DFT results

With DFT-LDA, we obtain for the (100) surface plane of Hf4CN2 (I4/mmm) (11.2 Å film) a surface energy γ of 1.99 J m⁻².
Calculations on a neutral H interstitial in SiO2 (P1) (24-atom cell, Si-rich) with PET-OMat-S (machine-learned potential) yield a formation energy of 2.30 eV.
Calculations on TaNb2BiO10 (Amm2) with PBE0@PBE yield a computed widest DOS gap near the Fermi level E_F of 3.487 eV and a computed E_LUMO − E_HOMO of 3.487 eV.
With DFT-LDA, we obtain for TiNiCd (P-62m) a DOS near E_F (about ±0.4 eV) of 0.948 states/eV per atom.